Calculated properties

Q: What does GGA-PBEsol give for Al3ZnSr2 (Cm)?
A: The volume is 23.9 Å³ per atom.

Task: estimate the r²SCAN result for Sm2MnRhO6 (P21/c).
Answer: density 7.87 g/cm³ and energy above competing phases 18 meV/atom

Task: estimate the HSE result for α-VAg3O4.
Answer: calculated band gap 2.05 eV

Q: What does r²SCAN give for CrInMgS4 (Imma)?
A: The largest atomic moment is 2.79 μB, the magnetisation is 0.00 T and the lead of parallel spins over the best other order is -9 meV per magnetic atom.

Task: estimate the HSE result for orthorhombic SnZnN2 (Pna21).
Answer: calculated band gap 1.41 eV

Task: estimate the r²SCAN result for FeVSi2 (P21).
Answer: density 5.52 g/cm³, energy above competing phases 103 meV/atom, cohesive energy 4.98 eV/atom and states at Fermi level 0.51 per eV per atom

Q: What does r²SCAN give for defect chalcopyrite Ga2ZnTe4 (I-4)?
A: The lattice thermal conductivity along a at 300 K by the Boltzmann equation in r2SCAN is 5.44 W/(m K), the lattice thermal conductivity along b at 300 K by the Boltzmann equation in r2SCAN is 5.44 W/(m K), the lattice thermal conductivity along c at 300 K by the Boltzmann equation in r2SCAN is 6.28 W/(m K), the free path beyond which half of the heat is carried at 300 K by the Boltzmann equation in r2SCAN is 98.3 nm, the mean lattice thermal conductivity with one isotope of each element at 300 K by the Boltzmann equation in r2SCAN is 5.86 W/(m K) and the share of the heat-carrying phonons' scattering that is by four-phonon collisions at 300 K by the Boltzmann equation in r2SCAN is 7.8 %.

Q: What does r²SCAN give for Rh4MnMg3 (Im-3m)?
A: The volume is 14.4 Å³ per atom.

Task: estimate the HSEsol result for Nb4AgRbP2S20 (P1).
Answer: static dielectric constant 7.4

Q: What does r2SCAN+rVV10 give for Y2CaO2 (I4/mmm)?
A: The density is 3.19 g/cm³, the energy above competing phases is 85 meV/atom, the cohesive energy is 5.85 eV/atom and the states at Fermi level is 0.57 per eV per atom.

Q: What does r2SCANh give for MoZn3N4 (Pmn21)?
A: The calculated least direct gap is 3.49 eV, the density is 5.99 g/cm³ and the energy above competing phases is -127 meV/atom.

Q: What does GGA-PBEsol give for SnAgCa (P-6m2)?
A: The resistivity times mean free path is 33.1 10⁻¹⁶ Ω m², the resistivity times mean free path, along the best axis is 28.3 10⁻¹⁶ Ω m², the resistivity times mean free path, along the worst axis is 50.5 10⁻¹⁶ Ω m² and the spin polarisation of the current, negative for the minority spin is 0.00 %.

Task: estimate the r²SCAN result for V2Zn4O9 (P21).
Answer: shear modulus 36 GPa and Young's modulus 98 GPa

Q: What does r²SCAN give for In5Au3Pr2 (Cmc21)?
A: The volume is 23.6 Å³ per atom.

Task: estimate the r2SCAN+rVV10 result for the (011) surface of Ca2Ni2Cu (Immm) (no spin).
Answer: surface energy 1.13 J/m²

Q: What does AMSET without the carriers' screening of phonons (r2SCAN's bands fitted to HSE06's, with spin-orbit coupling) give for zinc-blende BePo (F-43m)?
A: The mobility of holes at 600 K by AMSET is 220 cm²/(V s), the peak power factor with holes at 600 K by AMSET is 25.4 μW/(cm K²), the Seebeck coefficient with 10¹⁹ holes per cm³ at 600 K by AMSET is 299 μV/K, the peak figure of merit with holes at 600 K for an assumed lattice is 0.91, the mobility of holes at 600 K by AMSET along the second-best axis is 220 cm²/(V s) and the rate at which polar phonons scatter holes in the pure crystal at 600 K is 20.1 per ps.